Simulation summary

## monoclinic ZrO2 [P2_1/c], chlorine-hydrogen pair (Cl_O–H_i), charge -1, spin 1/2, on the O site with 3 Zr at a mean 2.09 Å, about C1 symmetry, nucleus: Zr with 7 O at 2.05 to 2.34 Å and 1 Cl at 3.28 Å, 4.02 Å from the atom with the most spin
HSE06 results
remark: not checked against measurements; the sign means little, as η is near 1
e²qQ/h (⁹¹Zr): -28.4 MHz
asymmetry parameter η: 0.96

## ordered Hf0.5Zr0.5O2 [Pc], tungsten-yttrium pair (W_Hf–Y_Zr), polar orthorhombic phase, Hf and Zr in alternate (001) planes, charge -1, spin 1, about C1 symmetry, nucleus: Zr with 7 O at 2.04 to 2.25 Å, 3.44 Å from the atom with the most spin
r2SCAN on HSE06 geometries results
remark: not checked against measurements
e²qQ/h (⁹¹Zr): 17.1 MHz